Calculated properties

crystal; system; theory; remark; net GPC (Ir, 200 °C) [atoms/nm²]
thermal ALD of Ir on Ir(100) from IrCp(CO)2, then H2O; doses: 10 Pa for 2 s then 100 Pa for 10 s, with 5 s purges; a mean-field microkinetic model on rev-vdW-DF2 (worse than guessing on published processes); "this model missed its lab check; the precursor already loosens a ligand as it lands; the model has no sink for the precursor's carbon, so any that stays limits growth; no growth of Ir, with solid C favoured; that may be false, as this functional puts deposition too far uphill; not yet steady"; 0.00